First-principles data

Crystal; Symmetry; Case; Theory; Remark; Calculated Eg (direct) [eV]; experiment
Al3BP4; P-4m2; on the lattice of Ga3BP4; r²SCAN; -; 1.200; -
4H-ZnS; -; +2% axial strain in the [112̄0] direction; r²SCAN; -; 2.662; unstrained ZnS (4H, P63mc): band gap 3.85 eV
Bi2Sb2STe5; R3m; -; rVV10; -; 0.243; -
Cs₃TeO₄F; P4̄3m, #215; -; PBEsol+D4; -; 3.143; -
Cu2ZnSnSe3Te; Cm; +2.4% biaxial strain in the (001) plane, other dimensions held; HSEsol+SOC; doubtful; 0.217; -
Ti₄Pt₄Ge₃Si; Amm2, #38; -; WC; -; 0.885; -
CaPbSO₆; P312, #149; -; GLLB-SC; -; 3.624; -
Pb2SnS2Te; P-3m1; -; HSE06; -; 0.574; -